DFT results

isolated Na⁰–P⁰ atom pair, lowest electronic state found, spin-unrestricted; scalar-relativistic r²SCAN; total spin squared ⟨S²⟩ at an interatomic distance of 0.35 Å: 0.50; total spin squared ⟨S²⟩ at an interatomic distance of 0.4 Å: 0.83; total spin squared ⟨S²⟩ at an interatomic distance of 0.45 Å: 0.94; total spin squared ⟨S²⟩ at an interatomic distance of 0.5 Å: 2.01; total spin squared ⟨S²⟩ at an interatomic distance of 0.6 Å: 0.00; total spin squared ⟨S²⟩ at an interatomic distance of 0.7 Å: 0.00
isolated N⁰–Kr⁰ atom pair, lowest electronic state found, spin-unrestricted; scalar-relativistic r²SCAN; total spin squared ⟨S²⟩ at an interatomic distance of 1.5 Å: 0.76; total spin squared ⟨S²⟩ at an interatomic distance of 1.6 Å: 0.76; total spin squared ⟨S²⟩ at an interatomic distance of 1.8 Å: 0.76; total spin squared ⟨S²⟩ at an interatomic distance of 2 Å: 3.76; total spin squared ⟨S²⟩ at an interatomic distance of 2.2 Å: 3.76; total spin squared ⟨S²⟩ at an interatomic distance of 2.4 Å: 3.76
isolated Na⁰–Ta⁰ atom pair, lowest electronic state found, spin-unrestricted; scalar-relativistic r²SCAN; total spin squared ⟨S²⟩ at an interatomic distance of 1.2 Å: 6.11; total spin squared ⟨S²⟩ at an interatomic distance of 1.3 Å: 6.11; total spin squared ⟨S²⟩ at an interatomic distance of 1.4 Å: 6.12; total spin squared ⟨S²⟩ at an interatomic distance of 1.5 Å: 6.12; total spin squared ⟨S²⟩ at an interatomic distance of 1.6 Å: 6.12; total spin squared ⟨S²⟩ at an interatomic distance of 1.8 Å: 6.13
an isolated pair of neutral Rb and Tc atoms, lowest electronic state found, spin-unrestricted; scalar-relativistic r²SCAN; total spin squared ⟨S²⟩ at an interatomic distance of 2.4 Å: 6.11; total spin squared ⟨S²⟩ at an interatomic distance of 2.6 Å: 6.14; total spin squared ⟨S²⟩ at an interatomic distance of 2.8 Å: 6.16
isolated C⁰–Pb⁰ atom pair, lowest electronic state found, spin-unrestricted; scalar-relativistic r²SCAN; total spin squared ⟨S²⟩ at an interatomic distance of 0.5 Å: 0.00; total spin squared ⟨S²⟩ at an interatomic distance of 0.6 Å: 0.00; total spin squared ⟨S²⟩ at an interatomic distance of 0.7 Å: 0.00; total spin squared ⟨S²⟩ at an interatomic distance of 0.8 Å: 0.00; total spin squared ⟨S²⟩ at an interatomic distance of 0.9 Å: 0.00; total spin squared ⟨S²⟩ at an interatomic distance of 1 Å: 0.00
an isolated pair of neutral Hg atoms, lowest electronic state found, spin-unrestricted; scalar-relativistic r²SCAN; total spin squared ⟨S²⟩ at an interatomic distance of 1.6 Å: 0.00; total spin squared ⟨S²⟩ at an interatomic distance of 1.8 Å: 0.00; total spin squared ⟨S²⟩ at an interatomic distance of 2 Å: 0.00; total spin squared ⟨S²⟩ at an interatomic distance of 2.2 Å: 0.00; total spin squared ⟨S²⟩ at an interatomic distance of 2.4 Å: 0.00; total spin squared ⟨S²⟩ at an interatomic distance of 2.6 Å: 0.00
isolated Co⁰–Cd⁰ atom pair, lowest electronic state found, spin-unrestricted; scalar-relativistic r²SCAN; total spin squared ⟨S²⟩ at an interatomic distance of 2.2 Å: 3.80; total spin squared ⟨S²⟩ at an interatomic distance of 2.4 Å: 3.80
an isolated pair of neutral As and Zr atoms, lowest electronic state found, spin-unrestricted; scalar-relativistic r²SCAN; total spin squared ⟨S²⟩ at an interatomic distance of 0.7 Å: 0.75; total spin squared ⟨S²⟩ at an interatomic distance of 0.8 Å: 0.75; total spin squared ⟨S²⟩ at an interatomic distance of 0.9 Å: 0.75; total spin squared ⟨S²⟩ at an interatomic distance of 1 Å: 0.75; total spin squared ⟨S²⟩ at an interatomic distance of 1.1 Å: 3.76; total spin squared ⟨S²⟩ at an interatomic distance of 1.2 Å: 3.76
an isolated pair of neutral Co and Os atoms, lowest electronic state found, spin-unrestricted; scalar-relativistic r²SCAN; total spin squared ⟨S²⟩ at an interatomic distance of 0.8 Å: 3.82; total spin squared ⟨S²⟩ at an interatomic distance of 0.9 Å: 3.86; total spin squared ⟨S²⟩ at an interatomic distance of 1 Å: 3.88; total spin squared ⟨S²⟩ at an interatomic distance of 1.1 Å: 0.76; total spin squared ⟨S²⟩ at an interatomic distance of 1.2 Å: 0.76; total spin squared ⟨S²⟩ at an interatomic distance of 1.3 Å: 0.76
an isolated pair of neutral S and Sn atoms, lowest electronic state found, spin-unrestricted; scalar-relativistic r²SCAN; total spin squared ⟨S²⟩ at an interatomic distance of 0.25 Å: 0.00; total spin squared ⟨S²⟩ at an interatomic distance of 0.3 Å: 0.00; total spin squared ⟨S²⟩ at an interatomic distance of 0.35 Å: 0.00; total spin squared ⟨S²⟩ at an interatomic distance of 0.4 Å: 2.04; total spin squared ⟨S²⟩ at an interatomic distance of 0.45 Å: 2.01; total spin squared ⟨S²⟩ at an interatomic distance of 0.5 Å: 2.01
isolated Cu⁰–W⁰ atom pair, lowest electronic state found, spin-unrestricted; scalar-relativistic r²SCAN; total spin squared ⟨S²⟩ at an interatomic distance of 0.8 Å: 3.77; total spin squared ⟨S²⟩ at an interatomic distance of 0.9 Å: 3.77; total spin squared ⟨S²⟩ at an interatomic distance of 1 Å: 3.78; total spin squared ⟨S²⟩ at an interatomic distance of 1.1 Å: 8.76; total spin squared ⟨S²⟩ at an interatomic distance of 1.2 Å: 8.76; total spin squared ⟨S²⟩ at an interatomic distance of 1.3 Å: 8.77
isolated Cu⁰–Pb⁰ atom pair, lowest electronic state found, spin-unrestricted; scalar-relativistic r²SCAN; total spin squared ⟨S²⟩ at an interatomic distance of 0.8 Å: 0.76; total spin squared ⟨S²⟩ at an interatomic distance of 0.9 Å: 0.76; total spin squared ⟨S²⟩ at an interatomic distance of 1 Å: 0.76; total spin squared ⟨S²⟩ at an interatomic distance of 1.1 Å: 3.76; total spin squared ⟨S²⟩ at an interatomic distance of 1.2 Å: 3.76; total spin squared ⟨S²⟩ at an interatomic distance of 1.3 Å: 3.76